| formula | case | method | remark | smallest pseudocubic lattice constant [angstrom] | intermediate pseudo-cubic cell parameter [angstrom] | longest edge of the pseudocubic cell [angstrom] |
|---|---|---|---|---|---|---|
| monoclinic (P21/c) Hf0.5Zr0.5O2 with N on 3.12% of the anion sites and compensating vacancies on 1.56% of the O sites | clamped to the polar phase's (001) plane at +2% biaxial strain, in its own lowest orientation, one quasi-random Hf16Zr16O61N2 cell | DFT (r2SCAN) | not checked against measurements | 5.154 | 5.154 | 5.368 |